When the (11-20) face of BeCdHgS3 (P3m1, trigonal) (film thickness 5.8 Å) is calculated with r²SCAN, the γ_surf is 0.3 J/m².
When the (110) face of V3PdCu (I4mm, tetragonal) (film thickness 8.5 Å) is calculated with r²SCAN, the γ_surf is 2.3 J/m².
When the (100) face of Mg4RhNi (I422, tetragonal) (film thickness 6.2 Å) is calculated with r²SCAN, the γ_surf is 1.5 J/m².
We ran PET-OMat-S (machine-learned potential) on the (110) surface of CoPt4 (I4/m) (12.9 Å film) and found that its γ_surf is 2.5 J/m².
We ran r²SCAN on the (110) face of Zn3In (Cmcm, orthorhombic) (film thickness 9.7 Å) and found that its γ_surf is 0.6 J/m².
We ran r2SCAN+rVV10 on the (100) face of NiSi2P3 (Imm2, orthorhombic) (film thickness 3.5 Å) (remark: doubtful: it includes the strain energy of another functional's geometry) and found that its γ_surf is 1.0 J/m².
We ran HISS on the (110) face of HfMnIrRh (F-43m, cubic) (film thickness 8.9 Å) (remark: doubtful: it includes the strain energy of another functional's geometry) and found that its γ_surf is 2.4 J/m².
We ran HISS on the (010) surface of Fr4RbBr5 (Immm) (10.9 Å film) (remark: doubtful: it includes the strain energy of another functional's geometry) and found that its γ_surf is 0.1 J/m².
We ran SOGGA on the (100) face of HfGeTe (P4/nmm, tetragonal) (film thickness 5.8 Å) (remark: doubtful: it includes the strain energy of another functional's geometry) and found that its γ_surf is 1.5 J/m².
We ran MACE-MPA-0 (machine-learned potential) on the (110) face of ordered YGa0.2Al0.8 (P4/mmm, tetragonal) (film thickness 10.1 Å) and found that its γ_surf is 1.1 J/m².
We ran HSE on the (100) face of BaRuIrAs2 (I-4m2, tetragonal) (film thickness 6.1 Å) (remark: doubtful: it includes the strain energy of another functional's geometry) and found that its γ_surf is 1.3 J/m².
When the (11-20) surface of BaPtAl2 (R3m) (8.7 Å film) is calculated with GGA-PBEsol, the γ_surf is 0.9 J/m².
When the (110) surface of AgTeSe4 (P2/c) (7.9 Å film) is calculated with PET-OMAD-S (machine-learned potential), the γ_surf is 0.1 J/m².
When the (100) face of FrNaH2 (P4/nmm, tetragonal) (film thickness 9.0 Å) is calculated with GGA-PBEsol, the γ_surf is 0.2 J/m².
We ran HSE on the (100) face of BaZn3Ga (I4mm, tetragonal) (film thickness 9.0 Å) (remark: doubtful: it includes the strain energy of another functional's geometry) and found that its γ_surf is 0.7 J/m².
When the (10-10) face of TiNbFe4 (P-3m1, trigonal) (film thickness 8.1 Å) is calculated with r²SCAN (remark: doubtful: it includes the strain energy of another functional's geometry), the γ_surf is 2.5 J/m².
When the (010) face of B3NPAs (Cm, monoclinic) (film thickness 5.9 Å) is calculated with GGA-PBEsol, the γ_surf is 0.3 J/m².
When the (001) face of Sc2InN (Cmcm, orthorhombic) (film thickness 9.0 Å) is calculated with AM05 (remark: doubtful: it includes the strain energy of another functional's geometry), the γ_surf is 1.1 J/m².
When the (10-10) face of Mg6ZnIn2 (P-62m, hexagonal) (film thickness 21.0 Å) is calculated with r2SCAN+rVV10, the γ_surf is 0.8 J/m².
We ran AM05 on the (10-10) surface of NaLuSe2 (R-3m) (10.4 Å film) (remark: doubtful: it includes the strain energy of another functional's geometry) and found that its γ_surf is 1.2 J/m².
When the (110) face of LaCN2F (P2_1/m, monoclinic) (film thickness 9.4 Å) is calculated with rev-vdW-DF2 (remark: doubtful: it includes the strain energy of another functional's geometry), the γ_surf is 0.7 J/m².
When the (10-11) face of Sc4S (R-3m, rhombohedral) (film thickness 8.8 Å) is calculated with HSE12s (remark: doubtful: it includes the strain energy of another functional's geometry), the γ_surf is 0.9 J/m².
When the (101) face of LaAu2Ag2 (I4/mmm, tetragonal) (film thickness 11.5 Å) is calculated with r2SCAN+SOC, the γ_surf is 1.1 J/m².
When the (100) face of TiVAl2 (I4/mmm, tetragonal) (film thickness 5.8 Å) is calculated with PET-OMat-S (machine-learned potential), the γ_surf is 1.7 J/m².